Computed values

* V3Cu5 (Amm2): PBEsol (remark: doubtful) ΔHf 0.17 eV/atom
* AlTi7N2 (#225): SevenNet-0 (machine-learned potential) ΔHf -0.88 eV/atom